Simulation summary

gaseous ZrBr4, name: zirconium tetrabromide by ωB97M-V//ωB97X-D3(BJ) => ionization energy without geometry relaxation 10.86 eV
gaseous AlH2(NMe3), name: dihydrido(trimethylamine)aluminium by CCSD(T)//ωB97X-D3(BJ) (remark: not checked against measurements) => ionization energy without geometry relaxation 6.12 eV, IP_ad 5.22 eV, electron affinity (adiabatic) 0.26 eV, vertical detachment energy of the anion 0.64 eV
gaseous SbCl2I, name: dichloroiodoantimony by B2GP-PLYP-D3(BJ)//ωB97X-D3(BJ) (remark: not checked against measurements) => ionization energy without geometry relaxation 9.73 eV, IP_ad 9.56 eV, electron affinity (adiabatic) 2.00 eV
gaseous BH3(NCMe), name: (acetonitrile)trihydridoboron by PBE0-D3(BJ)//ωB97X-D3(BJ) (remark: not checked against measurements) => ionization energy without geometry relaxation 10.08 eV, IP_ad 8.63 eV, electron affinity (adiabatic) 0.17 eV, vertical detachment energy of the anion 1.52 eV
gaseous Si2H5Cl, name: chlorodisilane by ωB97M-V//ωB97X-D3(BJ) => ionization energy without geometry relaxation 10.38 eV, IP_ad 9.55 eV, electron affinity (adiabatic) 0.14 eV
gaseous BF(NH2)2, name: diaminofluoroborane by ωB97M-V//ωB97X-D3(BJ) => ionization energy without geometry relaxation 9.78 eV
gaseous GeH2(PH3), name: dihydrido(phosphine)germanium by B2GP-PLYP-D3(BJ)//ωB97X-D3(BJ) (remark: not checked against measurements) => ionization energy without geometry relaxation 8.23 eV, IP_ad 7.51 eV, AEA (anion consists of loosely bound fragments) 0.28 eV, vertical detachment energy (VDE) of the anion as a loosely bound fragment complex 1.11 eV
gaseous SbH2(NCO), name: dihydrido(isocyanato)antimony by B2GP-PLYP-D3(BJ)//ωB97X-D3(BJ) (remark: not checked against measurements) => ionization energy without geometry relaxation 9.78 eV, IP_ad 9.38 eV, electron affinity (adiabatic) 0.81 eV, vertical detachment energy of the anion 2.13 eV
gaseous SbH2(OMe), name: dihydrido(methoxo)antimony by B2GP-PLYP-D3(BJ)//ωB97X-D3(BJ) (remark: not checked against measurements) => ionization energy without geometry relaxation 9.81 eV, IP_ad 8.94 eV, electron affinity (adiabatic) -0.02 eV, vertical detachment energy of the anion 0.43 eV
gaseous SiBr(NMe2)3, name: bromotris(dimethylamino)silane by r2SCAN-D4//ωB97X-D3(BJ) (remark: not checked against measurements) => ionization energy without geometry relaxation 7.56 eV, IP_ad 7.12 eV
gaseous TiCl3(OSiH3), name: trichloro(siloxo)titanium by r2SCAN-D4//ωB97X-D3(BJ) (remark: not checked against measurements) => ionization energy without geometry relaxation 10.62 eV, vertical electron affinity 1.34 eV, electron affinity (adiabatic) 2.04 eV, vertical detachment energy of the anion 2.57 eV
gaseous InMe3(NMe3), name: trimethyl(trimethylamine)indium by r2SCAN-D4//ωB97X-D3(BJ) (remark: not checked against measurements) => ionization energy without geometry relaxation 7.97 eV, IP_ad 7.11 eV
gaseous Ir(allyl), name: (allyl)iridium by r2SCAN-D4//ωB97X-D3(BJ) (remark: not checked against measurements) => ionization energy without geometry relaxation 7.02 eV, IP_ad 7.00 eV, vertical electron affinity 0.79 eV, electron affinity (adiabatic) 0.85 eV, vertical detachment energy of the anion 0.84 eV
gaseous SnH2(OH2), name: aquadihydridotin by B2GP-PLYP-D3(BJ)//ωB97X-D3(BJ) (remark: not checked against measurements) => ionization energy without geometry relaxation 8.25 eV, adiabatic ionisation energy (cation relaxes to weakly associated fragments) 6.98 eV, vertical electron affinity 0.15 eV, AEA (anion consists of loosely bound fragments) 1.06 eV, vertical detachment energy (VDE) of the anion as a loosely bound fragment complex 1.52 eV
gaseous BaMe2, name: dimethylbarium by PBE0-D3(BJ)//ωB97X-D3(BJ) (remark: not checked against measurements) => ionization energy without geometry relaxation 6.67 eV, IP_ad 6.23 eV, vertical electron affinity 0.55 eV, electron affinity (adiabatic) 0.60 eV, vertical detachment energy of the anion 0.61 eV
gaseous MoBr2(CO)2, name: dibromodicarbonylmolybdenum by PBE0-D3(BJ)//ωB97X-D3(BJ) (remark: not checked against measurements) => ionization energy without geometry relaxation 8.55 eV, IP_ad 8.35 eV, vertical electron affinity 2.50 eV, electron affinity (adiabatic) 2.91 eV, vertical detachment energy of the anion 3.23 eV
gaseous ZrCl2(OH)2, name: dichlorodihydroxozirconium by B2GP-PLYP-D3(BJ)//ωB97X-D3(BJ) (remark: not checked against measurements) => ionization energy without geometry relaxation 11.20 eV, IP_ad 10.53 eV, electron affinity (adiabatic) 0.43 eV, vertical detachment energy of the anion 1.61 eV
gaseous HBr, name: hydrogen bromide by r2SCAN-D4//ωB97X-D3(BJ) (remark: this method's mean absolute error is over its lab check's limit) => ionization energy without geometry relaxation 11.57 eV
gaseous Pt(CO)4, name: tetracarbonylplatinum by r2SCAN-D4//ωB97X-D3(BJ) (remark: not checked against measurements) => ionization energy without geometry relaxation 9.34 eV, AEA (anion consists of loosely bound fragments) 0.93 eV, vertical detachment energy (VDE) of the anion as a loosely bound fragment complex 1.70 eV
gaseous Rh(acac), name: (acetylacetonato)rhodium by B2GP-PLYP-D3(BJ)//ωB97X-D3(BJ) (remark: not checked against measurements; a ground state's spin is unsure) => ionization energy without geometry relaxation 7.02 eV, IP_ad 6.88 eV, vertical electron affinity 0.77 eV, electron affinity (adiabatic) 0.52 eV, vertical detachment energy of the anion 0.54 eV
gaseous BMe2(NSi2H6), name: (disilylamino)dimethylborane by PBE0-D3(BJ)//ωB97X-D3(BJ) => ionization energy without geometry relaxation 9.70 eV
gaseous FeMe2, name: dimethyliron by CCSD(T)//ωB97X-D3(BJ) (remark: not checked against measurements) => ionization energy without geometry relaxation 8.95 eV
gaseous SiMe3(NH2), name: aminotrimethylsilane by r2SCAN-D4//ωB97X-D3(BJ) (remark: not checked against measurements) => ionization energy without geometry relaxation 8.82 eV, IP_ad 8.44 eV
gaseous Co(CO)4, name: tetracarbonylcobalt by r2SCAN-D4//ωB97X-D3(BJ) => ionization energy without geometry relaxation 8.54 eV